Calculated properties

In-Ga-Zn oxide (amorphous, 2:3:1 metal atomic ratio), Ga atom (bonded to 5 O; 3.90 Å from the defect) at interstitial H (charge -1; as H on metal; nearest metals Ga at 1.9 Å, Ga at 2.0 Å, In at 2.0 Å, Zn at 2.6 Å and In at 3.3 Å); HSE06 on r2SCAN geometries (remark: such values missed their lab check; a learned potential made the glass; usually not the lowest form at this charge); quadrupole coupling C_Q of ⁷¹Ga: 20.7 MHz
Hacac* on Rh(100), Hacac: acetylacetone (enol); detailed balance with unit sticking on rev-vdW-DF2 (remark: this method missed its lab check on binding energies); log10 of the desorption rate constant in s⁻¹ (200 °C): -3.0; log10 of the desorption rate constant in s⁻¹ (300 °C): 0.9; log10 of the desorption rate constant in s⁻¹ (400 °C): 3.7
one Ta atom on free-standing monolayer 1H-MoS2 with one S vacancy in the upper face, at 6% biaxial tension; rev-vdW-DF2 on r2SCAN+rVV10 geometries (remark: the same calculation in r2SCAN+rVV10 missed its lab check); binding energy (at its deepest site, against the free atom, positive if bound): 7.49 eV; energy relative to the free atom (at the transition state for passing through): -6.22 eV; energy relative to an adatom on the pristine sheet (at its deepest site): -1.33 eV; energy relative to an adatom on the pristine sheet (at the transition state for passing through): -0.05 eV
gaseous Cu(Me-amd)2⁺, triplet, cation of: bis(N,N'-dimethylacetamidinato)copper; ωB97X-D3(BJ) (remark: a ground state's spin is unsure); zero-point energy: 7.138 eV
amorphous In-Ga-Zn oxide (In:Ga:Zn = 1:4:1), O atom (neighbours Ga at 1.84 Å (which has 4 O), Zn at 1.88 Å (4 O), Ga at 1.93 Å (5 O)), defect-free, quenched sample 4; LAK ΔSCF on r2SCAN geometries (remark: not checked against measurements; a learned potential made the glass); core-level O 1s binding-energy shift (relative to its element's mean in the defect-free film): -0.15 eV
Nb (Im-3m), free-standing 1.17 nm thick (110) film, 5 atomic layers, with 6.4 N atoms/nm² adsorbed in an ordered layer on the top face; PBEsol on rescaled r2SCAN geometries (remark: functionals differ widely on its moments); largest atomic magnetic moment: 0.00 μB
a-InGaZnO<sub>4</sub> terminated by OH at an areal density of 6.9 nm⁻², band of the umbrella of CH3 bonded to C (one mode per cell) at the reacting site before the step O-H* + O-ZnEt* → (O)2Zn* + C2H6 (earlier: ZnEt2 binds at O-H and loses Et as C2H6), A<sub>cell</sub> = 1.2 nm²; DFT-PBEsol (remark: not checked against measurements; one small patch, and a learned potential made the glass; rough, from few k-points); infrared intensity (per cell, summed over both in-plane directions): 0.4 km/mol
polar orthorhombic (Pca21) Hf0.5Zr0.5O2 with Y on 6.25% of the cation sites and W on 3.12% of the cation sites, stress-free, one quasi-random Zr15Hf14Y2WO64 cell, uniform polarization reversal through the tetragonal structure; r2SCAN+rVV10 (remark: this method missed its lab check; real films switch at far lower fields); intrinsic coercive field from the path's steepest slope (forward): 12.0 MV/cm; intrinsic coercive field from the path's steepest slope (backward): 11.2 MV/cm
single Zn_Si defect in the first atomic layer of Ni/Si-terminated NiSi(010), c > a > b cell setting; RPBE on rescaled rev-vdW-DF2 geometries (remark: the same calculation in rev-vdW-DF2 missed its lab check on pure metals); substitution energy (Zn taken from solid Zn, Si returned to solid Si): 0.11 eV; segregation energy (from the like site 5.0 Å deep, negative if this site is favored): -0.58 eV
a-SiO<sub>2</sub> with CH<sub>3</sub> bonded to surface Si at 4.1 groups/nm², C atom (in C7H6O; bonded to H and 2 C; one of 5 alike) of reacted benzaldehyde (turned into C8H9O (with CH3 from the slab, on Si)), surface concentration Γ = 0.69 nm⁻²; PBEsol ΔSCF on r2SCAN+rVV10 geometries (remark: not checked against measurements; one small patch, and a learned potential made the glass; other products may be lower); core-level C 1s binding-energy shift (relative to C bonded to H and 2 C in gaseous benzaldehyde, a mean over 5 such atoms): -1.64 eV
Na on Zr's site in amorphous Ru50Zr50, mean over sites; PBEsol on r2SCAN geometries (remark: not checked against measurements; a learned potential made the glass; only 1 site gave a value; sites were chosen for an easy hop of the host's atom); binding energy to a neighbouring Zr vacancy (positive if they attract): 0.31 eV
coherently strained Si<sub>0.5</sub>Ge<sub>0.5</sub> on (001) silicon, Si atom (bonded to 2 Si at 2.36 Å and 1 Ge at 2.48 Å; 2.1 Å from the defect's centre; 6.0 Å into the Si0.5Ge0.5 from the interface) at a Ge vacancy (charge -2; 4.9 Å into the Si0.5Ge0.5 from the interface) in a stack; r2SCAN ΔSCF on HSE06 geometries (remark: atoms' shifts narrowly missed their lab check; one small model of the interface; the frozen core made Si's shifts 12% too large in test molecules); core-level Si 2p binding-energy shift (relative to the same atom without the defect): -0.82 eV
formation of NH* and OH* from NH<sub>2</sub>* and O* on the silicon-terminated HfSi(210) surface (indexed with b < c < a); harmonic transition-state theory on RPBE//rev-vdW-DF2; log10 of the forward rate constant in s⁻¹ (200 °C, per site at unit coverages): -1.0; log10 of the forward rate constant in s⁻¹ (300 °C, per site at unit coverages): 1.4; log10 of the forward rate constant in s⁻¹ (400 °C, per site at unit coverages): 3.1; log10 of the backward rate constant in s⁻¹ (300 °C, per site at unit coverages): 0.2
molybdenum (Im-3m, No. 229), Re substituting for Mo at a ⟨100⟩ edge dislocation, ⟨100⟩(011) slip system, dislocation line along ⟨011⟩, one defect every 8.9 Å along the dislocation; DFT-PBEsol; distance from Re to its nearest atom (at the core): 2.51 Å; Löwdin charge of Re (at the core): 0.13 e; distance of its best site from the core's centre: 1.6 Å; excess Voronoi volume of its best site in the clean core: -6.2 %
gas-phase silyl group transfer between RhCl(PF3)2 and SiHCl3 producing Rh(SiCl3)(PF3)2 and HCl; ωB97X-D3(BJ); H-Cl distance (new bond in the second product): 1.28 Å; H-Cl Mayer bond order (new bond in the second product): 0.99
pristine Ir(111), surface Ir atom (bonded to 9 Ir, and to 2 O of the adsorbate; 0.1 Å above the adsorbate-free surface's top heavy atom) beside the adsorbed product of the step O2 → O* + O* (O2 dissociates at its O-O bond), surface concentration Γ = 0.98 nm⁻²; RPBE ΔSCF on r2SCAN+rVV10 geometries (remark: the product may have lower forms); core-level Ir 4f7/2 binding energy (from the Fermi level, calibrated to one measured line): 60.82 eV; core-level Ir 4f7/2 binding-energy shift (relative to the substrate's own line): 0.01 eV
wurtzite gallium(III) nitride, Ca-for-Ga substitution adjacent to a vacancy on the Ga sublattice, M<sub>tot</sub> = 1 μ_B at q = +1, M<sub>tot</sub> = 0 μ_B at q = 0; HSE06 + one-dimensional multiphonon theory (remark: the same atoms are lower as another defect; the carrier moves to other atoms on the way, and a lower barrier may exist; depends on where the coupling is taken; such values missed their lab check badly, and real capture can be far faster); direct multiphonon capture cross-section at 300 K (hole capture at charge 0): 2.6e-15 cm²; direct multiphonon capture cross-section at 150 K (hole capture at charge 0): 3e-15 cm²; direct multiphonon capture cross-section at 450 K (hole capture at charge 0): 2.8e-15 cm²; direct multiphonon capture coefficient at 300 K (hole capture at charge 0): 2.6e-08 cm³/s; activation energy of the capture cross-section near 300 K (hole capture at charge 0): 0.00 eV
amorphous In-Ga-Zn oxide (In:Ga:Zn = 10:1:1), O atom (bonded to 2 In and 1 Ga; 3.73 Å from the defect) at interstitial H (charge +1; as a hydroxyl; nearest metals In at 2.6 Å, In at 2.6 Å, Zn at 2.7 Å, In at 2.8 Å and In at 3.3 Å); DFT-r2SCAN (remark: not checked against measurements; a learned potential made the glass; without the cell's charged background, about 0.2 eV higher per unit of positive charge; with the core hole its sign may differ); initial-state O 1s binding-energy shift (relative to its element's mean in the defect-free film): -0.24 eV; initial-state O 1s binding-energy shift (relative to the same atom without the defect): 0.12 eV
surface reaction SiHI<sub>2</sub>(ads) → SiI<sub>2</sub>(ads) + H(ads) on ScSi(010) with mixed Sc/Si termination (c < a < b); optB88-vdW//rev-vdW-DF2 (remark: the same calculation in rev-vdW-DF2 missed its lab check; only an estimate, as no saddle converged; a reactant or product has no intact minimum; further bonds break past the saddle); activation barrier from the adsorbed reactant: 0.34 eV
gaseous BiCl, name: bismuth monochloride; binary-encounter-Bethe (BEB) theory on G0W0 levels//ωB97X-D3(BJ) (remark: not checked against measurements); electron energy at the peak of the ionization cross section: 54 eV
elementary step Ni(CH<sub>2</sub>CHCH<sub>2</sub>)<sub>2</sub>(ads) → Ni(CH<sub>2</sub>CHCH<sub>2</sub>)(CH<sub>2</sub>CCH<sub>2</sub>)(ads) + H(ads) on CH<sub>2</sub>CHCH<sub>2</sub>-precovered (2.9 nm⁻²) δ-Ni<sub>2</sub>Si(100) with Ni termination, indexed in the b < a < c setting, lateral cell area: 1.05 nm²; RPBE//rev-vdW-DF2 (remark: the layer rearranges into a higher form than its reference, and a lower one may exist; the reactant is unbound in this method, so this means little); activation barrier from the adsorbed reactant: 1.29 eV
monoclinic hafnia (P2<sub>1</sub>/c, No. 14), In-for-Hf substitution adjacent to Cu in an interstitial position, charge -1, spin 1/2, about C1 symmetry, nucleus: O with 4 Hf at 2.09 to 2.30 Å and 1 Cu at 2.27 Å, 2.27 Å from the atom with the most spin; r2SCAN on HSE06 geometries (remark: this charge is never the stable one; in a test radical the isotropic part was over 25% off the all-electron value); isotropic ¹⁷O hyperfine coupling a: -54.0 MHz; axial ¹⁷O hyperfine coupling b (A∥ = a + 2b): -9.87 MHz
hafnium-doped cubic SrTiO<sub>3</sub> (space group Pm-3m), 6.25% Ti-site substitution, 1.0×10²¹ cm⁻³, regularly spaced neutral dopants, constrained to the pristine r2SCAN cell, no SO coupling; HSE06 on r2SCAN geometries (remark: not checked against measurements; forms that distort the whole host were lower); shift on doping of the lowest level into which the conduction band edge splits: 0.046 eV; spectral weight of the lowest level into which the conduction band edge splits: 88 %; shift on doping of the second-lowest level into which the conduction band edge splits: 0.298 eV; spectral weight of the second-lowest level into which the conduction band edge splits: 10 %
[Rh(H<sub>2</sub>O)<sub>6</sub>]³⁺(aq) + C<sub>2</sub>H<sub>8</sub>N<sub>2</sub>(aq) ⇌ [Rh(C<sub>2</sub>H<sub>8</sub>N<sub>2</sub>)(H<sub>2</sub>O)<sub>4</sub>]³⁺(aq) + 2 H<sub>2</sub>O, ligand, in any protonation state: ethylenediamine; DLPNO-CCSD(T)/CBS//B3LYP-D4 plus ωB97M-V/SMD solvation with no outer waters (remark: the same calculation in ωB97M-V/SMD missed its lab check; the method's mean absolute error on like measurements is 9.5 log units); log10 of the binding constant at 25 °C: 36.5